First-principles data

Crystal & System & Functional & Remark & Result \\
\hline
gaseous MnH(CO)5 & name: pentacarbonylhydridomanganese & B2GP-PLYP-D3(BJ)//ωB97X-D3(BJ) & not checked against measurements; the double hybrid and the other functionals disagree & vertical ionization energy 9.77 eV; adiabatic ionization energy 9.61 eV \\
[MoO$_3$(C$_6$H$_5$O)(OH)]2− in water & trigonal bipyramidal, singlet, ligand bound by 1 phenolic O; ligand, in any protonation state: phenolate & ωB97M-V/SMD//B3LYP-D4 with no outer waters & - & Wiberg bond order from Mo to the ligand's phenolic O 0.39; lowest Wiberg bond order from Mo to oxo 1.41; highest Wiberg bond order from Mo to oxo 1.43; Wiberg bond order from Mo to hydroxide 0.55 \\
a-InGaZnO (In:Ga:Zn = 2:1:1) & O atom (bonded to 3 In and 1 Zn at 1.96 to 2.27 Å), defect-free, quenched sample 7 & r2SCAN with semicore states & such values missed their lab check; a learned potential made the glass & quadrupole coupling C_Q of ¹⁷O 2.10 MHz \\
SiH$_4$ adsorbed on the chlorine-terminated Si$_{0.5}$Ge$_{0.5}$(100) surface with a (2×1) dimer reconstruction and a single Cl on each dimer atom & coverage 0.82 per nm², intact & RPBE-D3//r2SCAN+rVV10 & not checked against measurements; one random arrangement of the alloy & adsorption energy (negative if bound) -0.13 eV \\